{"compound": "rhombohedral ordered AlTe0.5Se0.5", "space_group": "R3m", "system": "two-dimensional crystal, layer count 4", "method": "HSE06", "remark": "doubtful", "ionization energy [eV]": 5.73}
{"compound": "orthorhombic Sn2GeSi21", "space_group": "Cmm2", "method": "PBE", "remark": "doubtful: the gap is so narrow that the bands may be inverted", "directionally averaged hole effective mass (harmonic mean) [m₀]": 0.242}
{"compound": "calcite-type AlBO3", "space_group": "R-3c", "method": "WC", "theoretical width of the largest electronic gap close to E_F [eV]": 5.867, "theoretical HOMO-LUMO energy gap ΔE_HL [eV]": 5.867}
{"compound": "tetragonal FeLiP (100) surface", "space_group": "P4/nmm", "system": "thickness t = 5.5 Å", "method": "rSCAN", "remark": "doubtful: it includes the strain energy of another functional's geometry", "specific surface energy [J m-2]": 1.75}
{"compound": "orthorhombic Ge2Sc3SbSe4Te4", "space_group": "C222", "method": "PBE", "remark": "doubtful: the gap is so narrow that the bands may be inverted", "electron effective mass [m₀]": 0.08}
{"compound": "corundum-type In2O3 (0001) surface", "system": "thickness t = 9.7 Å", "experiment": "In2O3 (Ia-3): ionisation energy = 8.15 eV", "method": "WC", "ionization energy [eV]": 6.58}
{"compound": "orthorhombic SnNiCu2 (100) surface", "space_group": "Pmn21", "system": "thickness t = 6.4 Å", "method": "PBEsol", "average nearest-neighbor distance [Å]": 2.566, "distance between the top and bottom atomic planes of the slab [Å]": 4.694, "minimum atomic pair distance r_min [Å]": 2.528}
{"compound": "orthorhombic Al3B2P5 (100) surface", "space_group": "Imm2", "system": "thickness t = 3.6 Å", "method": "PBEsol", "ionization energy [eV]": 5.66}
{"compound": "1T-LiTiS2", "space_group": "P-3m1", "system": "(10-10) surface, 5.9 Å film", "method": "PBEsol", "WF [eV]": 4.71}
{"compound": "cubic PtBaP", "space_group": "P213", "system": "As replacing P, substituted fraction x = 1/16", "method": "LDA", "unit-cell parameter a [Å]": 6.465, "mean dopant–neighbour distance over the 3 closest atoms [Å]": 2.455, "volumetric strain based on volume per atom [%]": 0.559}
{"compound": "rhombohedral ordered Cs0.25Rb1.75O", "space_group": "R3m", "method": "HSE06", "theoretical bandgap energy [eV]": 1.56}
{"compound": "monoclinic NbTa5N3", "space_group": "Cm", "system": "O replacing N (site 2 of 2), substituted fraction x = 1/9", "method": "r2SCAN", "substitutional energy [eV]": -0.36}